First-principles data

Q: What does DD-PBE0 on HSE06 geometries give for a Be–C defect pair (BeAl–CN) in wurtzite aluminum nitride (charge +1, spin 1/2, about Cs symmetry, nucleus: N with 4 Al at 1.85 to 1.91 Å, 3.16 Å from the atom with the most spin, mean of 2 alike) (remark: this charge is never the stable one)?
A: The isotropic ¹⁴N hyperfine coupling a is 5.99 MHz, the axial ¹⁴N hyperfine coupling b (A∥ = a + 2b) is 2.06 MHz, the quadrupole coupling eQVzz/h of ¹⁴N is -0.37 MHz and the net spin on the atom (in its Voronoi cell) is 0.037 electrons.